crystal & symmetry & system & theory & remark & result \\
\hline
titanium oxide (TiO2) & Pnma & (001) surface, slab thickness = 18.1 Å & PBE & - & mean NN distance 1.852 Å; slab thickness d between the centres of the outermost atoms 16.83 Å; separation of the closest pair of atoms 1.793 Å \\
indium gallium selenide (InGaSe2) & P-3m1 & - & LDA & without LO-TO splitting & ω_max(Γ) 272 cm^-1 \\
cobalt tungsten phosphide (CoWP) & Pnma & (001) surface, slab thickness = 10.0 Å & r²SCAN+rVV10 & - & work function 4.39 eV \\
(110)-oriented PtNiGeSi surface & P4mm & slab thickness = 7.1 Å & LDA & - & work function 5.05 eV \\
(11-20)-oriented δ1-MoN surface & - & slab thickness = 5.7 Å & PBE & doubtful: it includes the strain energy of another functional's geometry & surface formation energy 1.84 J m⁻² \\
Hf3TaSe7Te & P3m1 & Nb-on-Ta substitution, on 1 of 4 sublattice sites & PET-OMat-S (machine-learned potential) & doubtful: it includes the strain energy of another functional's geometry & substitution energy E_sub -0.11 eV \\
WSTe & P-6m2 & Cl-on-S substitution, on 1 of 8 sublattice sites & SevenNet-l3i5 (machine-learned potential) & doubtful: it includes the strain energy of another functional's geometry & substitution energy E_sub 0.42 eV \\
Ge5Si & Imm2 & (010) surface, 6.1 Å film, hydrogen-capped & PBE0@PBE & - & IP 5.34 eV \\